DFT results

transition-state theory on optB88-vdW//r2SCAN+rVV10 predicts that tetrakis(ethylmethylamido)hafnium adsorbed on HfO2(-111) (monoclinic, hydroxylated, terminal OH 2.3/nm², bridging OH 2.3/nm²) (surface cell area 1.31 nm², p = 10 Pa) (remark: not checked against measurements) has a base-10 logarithm of the equilibrium fractional coverage of the intact adsorbate at 250 °C, without reactions of -1.3. transition-state theory on optB88-vdW//r2SCAN+rVV10 predicts that the reaction AlHMe2 → AlC2H6* + H* (AlHMe2 = hydridodimethylaluminium) at a full inhibitor layer of (dimethylamino)trimethylsilane (bound by SiMe3(NMe2) + H* → SiC3H9* + C2H7N; 2.8 per nm²) on amorphous SiO2 with 4.1 OH per nm² (1.45 nm² cell, gas at 10 Pa) (remark: not checked against measurements; one patch of a glass that a learned potential made; the slab has a lower form; with estimated vibrations) has an activation energy of the reaction from the adsorbed state, from the local Arrhenius slope at 250 °C of 0.82 eV, a log10 of the forward rate constant from the adsorbed state (s⁻¹) at 250 °C of 5.0, a log10 k_r (reverse reaction, k_r in s⁻¹) at 250 °C of -9.0 and a log10 of the fraction of impinging molecules that react at 250 °C of -7.4. transition-state theory on optB88-vdW//r2SCAN+rVV10 gives the reaction Si-H* + Hf(NMe2)4 → Si-NMe2* + HfH(NMe2)3 (Hf(NMe2)4 = tetrakis(dimethylamido)hafnium) on β-Si3N4(0001) with Si-H and NH surface densities of 6.0 and 6.0 nm⁻² (surface cell area 1.50 nm², p = 10 Pa) (remark: r2SCAN+rVV10 missed its lab check on sticking probabilities; with estimated vibrations) a log10 of the forward rate constant from the adsorbed state (s⁻¹) at 250 °C of -3.3. transition-state theory on r2SCAN+rVV10 gives the reaction O-H* + MoO2(acac)2 → O-MoO2(acac)* + Hacac (MoO2(acac)2 = bis(acetylacetonato)dioxomolybdenum) at a full inhibitor layer of aniline (bound by aniline + OH* → C6H6N* + H2O; 4.5 per nm²), less one molecule per cell, on amorphous Al2O3 with 7.2 OH per 100 Å² of surface (surface cell area 1.11 nm², p = 10 Pa) (remark: not checked against measurements; a higher saddle may lie on the way; crowded by its periodic images; from a constrained structure, not a true saddle; one patch of a glass that a learned potential made; the slab has a lower form; the top may be a constrained point on the way into the layer; with estimated vibrations) a log10 of net reaction events per site per second at 150 °C, disregarding competing reactions of -36.6, a log10 of net reaction events per site per second at 250 °C, disregarding competing reactions of -30.4 and a log10 of net reaction events per site per second at 350 °C, disregarding competing reactions of -26.2. transition-state theory on r2SCAN+rVV10 gives the reaction [C5H14NSi]* + Hf(MeCp)2Me2 → Me* + [C5H14NSi]Hf(MeCp)2Me* (Hf(MeCp)2Me2 = dimethylbis(methylcyclopentadienyl)hafnium) at a full inhibitor layer of (dimethylamino)trimethylsilane (bound by SiMe3(NMe2) → SiC5H14N* + ½ H2; 1.9 per nm²) on clean (0001) surface of ruthenium (surface cell area 1.57 nm², p = 10 Pa) (remark: not checked against measurements; from a constrained structure, not a true saddle; the top may be a constrained point on the way into the layer; with estimated vibrations) a log10 of the forward prefactor in s⁻¹ at 250 °C, with the adsorbed state as the initial state of 11.2 and a log10 of the forward rate constant from the adsorbed state (s⁻¹) at 250 °C of 4.0. r2SCAN+rVV10 gives the reaction MoO2Cl2 → MoOCl2* + O* at a full inhibitor layer of CF3C2H4SH (bound by CF3C2H4SH → C3H4SF3* + ½ H2; 5.9 per nm²), less one molecule per cell, on clean (110) surface of molybdenum (1.54 nm² periodic slab model) (remark: not checked against measurements; the inhibitors move aside, over an unknown barrier; the reference layer relaxed to a lower form; the top may be a constrained point on the way into the layer) an apparent barrier (transition state vs. separated reactants) of 0.36 eV and a change in transition-state energy due to the inhibitor (inhibited − uninhibited, most favorable site on each) of 5.52 eV. r2SCAN+rVV10 gives the reaction C3H7O* → C3H7* + O* at a full inhibitor layer of isopropanol (bound by iPrOH → C3H7O* + ½ H2; 3.4 per nm²) on clean (111) surface of copper (1.48 nm² periodic slab model) a Bader net atomic charge of the reacting Cu at the saddle point of 0.31 e, a Bader net atomic charge of the reacting C at the saddle point of -0.01 e and a Bader net atomic charge of the reacting O at the saddle point of -0.97 e. r2SCAN+rVV10 gives the reaction [C4H9S]* + Ru(acac)2(CO)2 → [C4H9S]Ru(acac)2(CO)* + CO (Ru(acac)2(CO)2 = bis(acetylacetonato)dicarbonylruthenium) at a full inhibitor layer of butanethiol (bound by BuSH → C4H9S* + ½ H2; 5.6 per nm²), less one molecule per cell, on pristine TiN(100) (1.78 nm² periodic slab model) (remark: not checked against measurements; a higher saddle may lie on the way; a structure isn't fully relaxed; from a constrained structure, not a true saddle; the products lie above the transition state; the reference layer relaxed to a lower form) an apparent barrier (transition state vs. separated reactants) of 2.66 eV. r2SCAN+rVV10 gives the reaction Hf(NMe2)4 → Hf(NMe2)3* + NMe2* (Hf(NMe2)4 = tetrakis(dimethylamido)hafnium) on bare cubic TaN(100), distorted (1.54 nm² periodic slab model) (remark: a structure isn't fully relaxed; the ideal slab's distortion is peculiar to this cell) a d_TS(Hf–N) of the bond cleaved in the reaction of 3.63 Å and a lower bound on the imaginary frequency of the transition state of 116 cm^-1. transition-state theory on r2SCAN+rVV10 predicts that WF6 adsorbed on a full inhibitor layer of acetic acid (bound by AcOH → C2H3O2* + ½ H2; 7.4 per nm²) on bare W(110) (1.48 nm² cell) (remark: not checked against measurements; the adsorbed precursor is ionized, so this holds only at about one per cell; with estimated vibrations) has an activation energy for molecular desorption from the Arrhenius equation at 400 °C of 0.85 eV, a lg(A/s⁻¹) for desorption of the undissociated molecule, T = 400 °C of 15.5, a log10[k_des,mol (s⁻¹)] at 250 °C of 7.3, a log10[k_des,mol (s⁻¹)] at 400 °C of 9.1 and a log10[k_des,mol (s⁻¹)] at 550 °C of 10.3. transition-state theory on r2SCAN+rVV10 gives the reaction Ru(tmm)(CO)3 → Ru(tmm)(CO)2* + CO (Ru(tmm)(CO)3 = tricarbonyl(trimethylenemethane)ruthenium) at a full inhibitor layer of acetylacetone (enol) (bound by Hacac + OH* → C5H7O2* + H2O; 2.5 per nm²) on amorphous RuO2 film on Ru(0001) bearing 3.8 OH/nm² (model of the native oxide on Ru) (surface cell area 1.57 nm², p = 10 Pa) (remark: not checked against measurements; from a constrained structure, not a true saddle; its electronic state is in doubt; one patch of a glass that a learned potential made; the constraint may raise the top; the true top may be higher; with estimated vibrations) an activation energy of the reaction from the adsorbed state, from the local Arrhenius slope at 250 °C of 1.43 eV, a log10 of the forward rate constant from the adsorbed state (s⁻¹) at 250 °C of -0.9 and a log10 of the fraction of impinging molecules that react at 250 °C of -10.1. r2SCAN+rVV10 predicts that MoO2Cl2 adsorbed on a full inhibitor layer of butanethiol (bound by BuSH → C4H9S* + ½ H2; 6.5 per nm²), less one molecule per cell, on bare NiAl(110) (0.92 nm² cell) (remark: it binds more strongly between the inhibitors; the adsorbed precursor is ionized, so this holds only at about one per cell; the reference layer relaxed to a lower form) has a nearest-neighbour distance from the molecule's O to inhibitor H of 2.36 Å, a Mo height of the precursor above the pristine layer's top heavy atom of 0.9 Å and a net Bader charge of the adsorbed molecule of -0.41 e.